First-principles data

compound, system, functional, intrinsic atomic orbital (IAO) charge of the In atom [e], mean intrinsic atomic orbital charge per acetate ligand [e], mean IAO partial charge on the H₂O ligands [e], max q_IAO(H) [e]
aqueous [In(C2H3O2)3(H2O)3], "octahedral, singlet, ligand bound by 3 carboxyl O; ligand, in any protonation state: acetate", ωB97M-V/SMD//B3LYP-D4 with no outer waters, 1.58, -0.60, 0.08, 0.428